transition-state theory on ωB97M-V//r2SCAN+rVV10 gives the reaction O-H* + Ru(acac)2(CO)2 → O-Ru(acac)(CO)2* + Hacac (Ru(acac)2(CO)2 = bis(acetylacetonato)dicarbonylruthenium) on amorphous Ta2O5 surface with an OH density of 4.7 nm⁻² (lateral cell area 1.27 nm², under 10 Pa of gas) (remark: r2SCAN+rVV10 missed its lab check on sticking probabilities; crowded by its periodic images; one patch of a glass that a learned potential made; the saddle may be that of another motion; the slab has a lower form) a log10 of the net rate per site in s⁻¹, ignoring competing reactions (150 °C) of -3.1, a log10 of the net rate per site in s⁻¹, ignoring competing reactions (250 °C) of -0.7, a log10 of the net rate per site in s⁻¹, ignoring competing reactions (350 °C) of -1.2 and a log10 of the net rate per site in s⁻¹, ignoring competing reactions (450 °C) of -1.6.

transition-state theory on optB88-vdW//r2SCAN+rVV10 predicts that the reaction Ru(C6H6)(chd) → Ru(C6H6)* + chd (Ru(C6H6)(chd) = (benzene)(1,3-cyclohexadiene)ruthenium) at a full inhibitor layer of acetic acid (bound by AcOH + NH2* → C2H3O2* + NH3; 4.3 per nm²), less one molecule per cell, on a-Si3N4 with an areal density of 4.3 per nm² for NH2 and 4.3 per nm² for NH (lateral cell area 1.16 nm², under 10 Pa of gas) (remark: not checked against measurements; from a constrained structure, not a true saddle; its edge-sharing tetrahedra may be unusually reactive; one patch of a glass that a learned potential made; the constraint may raise the top; the slab has a lower form; with estimated vibrations) has a log10 of the net rate per site in s⁻¹, ignoring competing reactions (150 °C) of -28.6, a log10 of the net rate per site in s⁻¹, ignoring competing reactions (250 °C) of -23.3 and a log10 of the net rate per site in s⁻¹, ignoring competing reactions (350 °C) of -19.7.

transition-state theory on optB88-vdW//r2SCAN+rVV10 predicts that the reaction HfCp(NMe2)3 → Hf(C5H5)(NMe2)2* + NMe2* (HfCp(NMe2)3 = (cyclopentadienyl)tris(dimethylamido)hafnium) on clean (0001) facet of Ru (lateral cell area 1.01 nm², under 10 Pa of gas) (remark: r2SCAN+rVV10 missed its lab check on sticking probabilities; crowded by its periodic images; the product can fall back, so it assumes a further step that takes 1 s; with estimated vibrations) has a log10 of the net rate per site in s⁻¹, ignoring competing reactions (150 °C) of -6.4, a log10 of the net rate per site in s⁻¹, ignoring competing reactions (250 °C) of -5.2, a log10 of the net rate per site in s⁻¹, ignoring competing reactions (350 °C) of -4.5 and a log10 of the net rate per site in s⁻¹, ignoring competing reactions (450 °C) of -5.2.

transition-state theory on optB88-vdW//r2SCAN+rVV10 predicts that the reaction SiMe2(nBu)(NMe2) → C8H20NSi* + H* (by C-H scission; SiMe2(nBu)(NMe2) = butyl(dimethylamino)dimethylsilane) on clean (110) facet of W (lateral cell area 1.13 nm², under 10 Pa of gas) (remark: r2SCAN+rVV10 missed its lab check on sticking probabilities; crowded by its periodic images) has a log10 of the net rate per site in s⁻¹, ignoring competing reactions (150 °C) of 4.3, a log10 of the net rate per site in s⁻¹, ignoring competing reactions (250 °C) of 4.3, a log10 of the net rate per site in s⁻¹, ignoring competing reactions (350 °C) of 4.2 and a log10 of the net rate per site in s⁻¹, ignoring competing reactions (450 °C) of 4.0.

transition-state theory on optB88-vdW//r2SCAN+rVV10 gives the reaction MoCl5 → MoCl4* + Cl* at a full inhibitor layer of butylphosphonic acid (bound by BuPO3H2 → PC4H10O3* + ½ H2; 5.4 per nm²), less one molecule per cell, on clean (111) facet of Cu (lateral cell area 1.48 nm², under 10 Pa of gas) (remark: not checked against measurements; each molecule is taken to wait as the bound ion; from a constrained structure, not a true saddle; the adsorbed precursor is ionized, so this holds only at about one per cell; the inhibitors move aside, over an unknown barrier; the product can fall back, so it assumes a further step that takes 1 s; the reference layer relaxed to a lower form; the top may be a constrained point on the way into the layer; with estimated vibrations) a log10 of the net rate per site in s⁻¹, ignoring competing reactions (250 °C) of -5.7, a log10 of the net rate per site in s⁻¹, ignoring competing reactions (400 °C) of -7.4 and a log10 of the net rate per site in s⁻¹, ignoring competing reactions (550 °C) of -8.5.

transition-state theory on optB88-vdW//r2SCAN+rVV10 gives the reaction SiH4 → SiH3* + H* (opening one of the surface's Si-O bonds) on dried a-SiO2 with strained, exposed Si sites and 1.4 free OH/nm² (lateral cell area 1.45 nm², under 10 Pa of gas) (remark: r2SCAN+rVV10 missed its lab check on sticking probabilities; one patch of a glass that a learned potential made; the product can fall back, so it assumes a further step that takes 1 s; the slab has a lower form) a log10 of the net rate per site in s⁻¹, ignoring competing reactions (150 °C) of 0.0, a log10 of the net rate per site in s⁻¹, ignoring competing reactions (250 °C) of 0.3, a log10 of the net rate per site in s⁻¹, ignoring competing reactions (350 °C) of -0.3 and a log10 of the net rate per site in s⁻¹, ignoring competing reactions (450 °C) of -1.7.

transition-state theory on r2SCAN+rVV10 predicts that the reaction [C4H9S]* + HfCl4 → Cl* + [C4H9S]HfCl3 at a full inhibitor layer of butanethiol (bound by BuSH → C4H9S* + ½ H2; 5.9 per nm²) on clean (110) facet of Mo (lateral cell area 1.54 nm², under 10 Pa of gas) (remark: not checked against measurements; from a constrained structure, not a true saddle; the top may be a constrained point on the way into the layer; with estimated vibrations) has a log10 of the net rate per site in s⁻¹, ignoring competing reactions (150 °C) of -33.9, a log10 of the net rate per site in s⁻¹, ignoring competing reactions (250 °C) of -27.6 and a log10 of the net rate per site in s⁻¹, ignoring competing reactions (350 °C) of -23.2.

transition-state theory on rev-vdW-DF2//r2SCAN+rVV10 gives the reaction Ru(tmm)(CO)3 → Ru(tmm)(CO)2* + CO (Ru(tmm)(CO)3 = tricarbonyl(trimethylenemethane)ruthenium) at a full inhibitor layer of 3-hexyne (bound by hexyne + H* → C6H11*; 2.7 per nm²), less one molecule per cell, on amorphous TiO2 with 4.1 OH per nm² (1.46 nm² cell, gas at 10 Pa) (remark: not checked against measurements; an unconfirmed saddle; one patch of a glass that a learned potential made; the separated products may be too high; with estimated vibrations) a log10 of the net rate per site in s⁻¹, ignoring competing reactions (150 °C) of -14.5, a log10 of the net rate per site in s⁻¹, ignoring competing reactions (250 °C) of -11.9 and a log10 of the net rate per site in s⁻¹, ignoring competing reactions (350 °C) of -10.1.

transition-state theory on optB88-vdW//r2SCAN+rVV10 gives the reaction [C4H10O3P]* + Ru(tmm)(CO)3 → [C4H10O3P]Ru(tmm)(CO)2* + CO (Ru(tmm)(CO)3 = tricarbonyl(trimethylenemethane)ruthenium) at a full inhibitor layer of butylphosphonic acid (bound by BuPO3H2 + H* → PC4H10O3* + H2; 5.1 per nm²), less one molecule per cell, on silicon (100) surface, 2×1 dimer reconstruction, with one hydrogen atom on each dimer atom (lateral cell area 1.18 nm², under 10 Pa of gas) (remark: not checked against measurements; from a constrained structure, not a true saddle; with estimated vibrations) a log10 of the net rate per site in s⁻¹, ignoring competing reactions (150 °C) of -17.0, a log10 of the net rate per site in s⁻¹, ignoring competing reactions (250 °C) of -13.6 and a log10 of the net rate per site in s⁻¹, ignoring competing reactions (350 °C) of -11.3.

transition-state theory on r2SCAN+rVV10 gives the reaction [C4H9S]* + HfCl4 → Cl* + [C4H9S]HfCl3 at a full inhibitor layer of butanethiol (bound by BuSH + OH* → C4H9S* + H2O; 5.7 per nm²), less one molecule per cell, on w-CoO(0001) with a bridging OH density of 5.7 × 10¹⁴ cm⁻² (Co native oxide model) (lateral cell area 1.40 nm², under 10 Pa of gas) (remark: not checked against measurements; from a constrained structure, not a true saddle; the constraint may raise the top; the products lie above the transition state; with estimated vibrations) a log10 of the net rate per site in s⁻¹, ignoring competing reactions (150 °C) of -6.3, a log10 of the net rate per site in s⁻¹, ignoring competing reactions (250 °C) of -4.1 and a log10 of the net rate per site in s⁻¹, ignoring competing reactions (350 °C) of -3.1.

transition-state theory on r2SCAN+rVV10 gives the reaction MoO2Cl2 → MoO2Cl2* (between the inhibitors) at a full inhibitor layer of 1-hexyne (bound by BuCCH → C6H9* + ½ H2; 5.6 per nm²), less one molecule per cell, on bare TiN(100) (1.78 nm² cell, gas at 10 Pa) (remark: not checked against measurements; from a constrained structure, not a true saddle; the top may be a constrained point on the way into the layer; with estimated vibrations) a log10 of the net rate per site in s⁻¹, ignoring competing reactions (250 °C) of 2.3, a log10 of the net rate per site in s⁻¹, ignoring competing reactions (400 °C) of 1.7 and a log10 of the net rate per site in s⁻¹, ignoring competing reactions (550 °C) of 1.4.

transition-state theory on r2SCAN+rVV10 predicts that the reaction [C2H5O]* + MoO2Cl2 → Cl* + [C2H5O]MoO2Cl at a full inhibitor layer of ethanol (bound by EtOH + OH* → C2H5O* + H2O; 5.9 per nm²) on amorphous HfO2 surface with an OH density of 6.7 nm⁻² (lateral cell area 1.19 nm², under 10 Pa of gas) (remark: not checked against measurements; from a constrained structure, not a true saddle; in the adsorbed product the ligand only bridges to the surface; one patch of a glass that a learned potential made; the constraint may raise the top; with estimated vibrations) has a log10 of the net rate per site in s⁻¹, ignoring competing reactions (250 °C) of 1.6, a log10 of the net rate per site in s⁻¹, ignoring competing reactions (400 °C) of 1.1 and a log10 of the net rate per site in s⁻¹, ignoring competing reactions (550 °C) of 0.8.